Simulation summary

Compound & Theory & Breaking C-Si bond distance at the TS [Å] & Magnitude of the TS imaginary frequency with the slab atoms held fixed [1/cm] & q_ads(TS), net Bader charge [e] & Change in forward activation energy on including zero-point energy [eV] \\
\hline
cyclo[C(CH3)(SiH2)CHCHCHCH]* → (MeCp)* + SiH2* on the Si-terminated ZrSi2(021) surface (axes c < a < b) & rev-vdW-DF2 & 2.50 & 203 & -0.78 & -0.04 \\